Calculated properties

* Nb₃GaC₂ [P6₃/mmc], (10-10) slab: RPBE ΔE_H (RPBE) -0.28 eV, OH adsorption energy using the revised PBE functional of Hammer, Hansen and Nørskov -1.007 eV, E_ads(H) − E_ads(OH) (RPBE) 0.73 eV
* WC-type ruthenium monoboride, (11-21) slab: RPBE ΔE_H (RPBE) -0.35 eV, CH₃ adsorption energy using the revised PBE functional of Hammer, Hansen and Nørskov 0.65 eV, E_ads(H) − E_ads(CH₃) (RPBE) -1.00 eV
* HfPd₅ [Cmmm], (010) slab: RPBE ΔE_H (RPBE) -0.37 eV, OH adsorption energy using the revised PBE functional of Hammer, Hansen and Nørskov 0.70 eV, E_ads(H) − E_ads(OH) (RPBE) -1.07 eV
* TmRu2Si2 [I4/mmm], (001) surface: RPBE ΔE_H (RPBE) -0.12 eV, ΔE_N (RPBE) -0.12 eV, RPBE adsorption energy difference E_ads(H) − E_ads(N) 0.008 eV
* GdIr₃B₂ [P6/mmm], (11-21) slab: RPBE (remark: relaxed again to a c axis 7% longer than its try's) ΔE_H (RPBE) -0.735 eV
* BiIn₃Te₃ [Cm]: RPBE (remark: +0.56 eV on another face) ΔE_H (RPBE) 0.17 eV
* cobalt triphosphide skutterudite, (100) slab: RPBE ΔE_H (RPBE) -0.78 eV, ΔE_S (RPBE) -0.61 eV, RPBE adsorption energy difference E_ads(H) − E_ads(S) -0.17 eV
* Mn₅Ga [Cmmm], (010) slab: RPBE (remark: relaxed again to a c axis 7% shorter than its try's) ΔE_H (RPBE) -0.43 eV, OH adsorption energy using the revised PBE functional of Hammer, Hansen and Nørskov -0.98 eV, E_ads(H) − E_ads(OH) (RPBE) 0.55 eV
* AgGa2 [P4/mmm], (101) surface: RPBE (remark: relaxed again to a volume 12% larger than its try's) ΔE_H (RPBE) 0.48 eV, OH adsorption energy using the revised PBE functional of Hammer, Hansen and Nørskov 0.14 eV, E_ads(H) − E_ads(OH) (RPBE) 0.34 eV
* Cu₂HgSnTe₂S₂ [C2], (100) slab: RPBE (remark: relaxed again to a volume 9% larger than its try's) ΔE_H (RPBE) 0.56 eV
* LiTmCu₄ [F-43m]: RPBE ΔE_H (RPBE) -0.29 eV, OH adsorption energy using the revised PBE functional of Hammer, Hansen and Nørskov -1.48 eV, E_ads(H) − E_ads(OH) (RPBE) 1.19 eV
* Ti₄WIr₃ [Im-3m], (110) slab, slab: large: RPBE ΔE_H (RPBE) -1.034 eV
* ZrPd5Si [P4/mmm], (001) surface, slab: large: RPBE ΔE_H (RPBE) -0.29 eV, CO adsorption energy using the revised PBE functional of Hammer, Hansen and Nørskov -0.62 eV, E_ads(H) − E_ads(CO) (RPBE) 0.33 eV
* Bi₂Sn₃Te₆ [R-3m], (0001) slab: RPBE ΔE_H (RPBE) 1.30 eV
* Zr5ZnSb3 [P63/mcm], (10-10) surface: RPBE ΔE_H (RPBE) -0.96 eV
* Mg₆AgGa₃ [P2₁/m], (010) slab: RPBE ΔE_H (RPBE) -0.13 eV